Compound; Space group; Case; Theory; Remark; Energy relative to the C2/m ordering [meV per atom]
WOBr2I2; P1; -; MACE-MPA-0 (machine-learned potential); doubtful: it includes the strain energy of another functional's geometry; -14.69
triclinic Co2Cu2Ni; P-1; 50% unlike-species pairs, P-1 ordering; HSE06; doubtful: it includes the strain energy of another functional's geometry; -23.08
monoclinic Sc2IrNi2Pt; C2/c; -; optB88-vdW; doubtful: it includes the strain energy of another functional's geometry; 12.90
orthorhombic YPtSiGe; Cmcm; -; AM05; doubtful: it includes the strain energy of another functional's geometry; -57.05
monoclinic HfTiSe4; C2; -; HSEsol; doubtful: it includes the strain energy of another functional's geometry; 0.565
triclinic SrCa2In2As4; P1; ordered variant in P1; PBEsol+D3; doubtful: it includes the strain energy of another functional's geometry; -6.462
tetragonal PbMgSe2; P4/mmm; 67% unlike-species pairs, P-1 ordering; GAM; doubtful: it includes the strain energy of another functional's geometry; 74.09
Li2SnI4; P-1; P-1 order; PBEsol; -; -4.027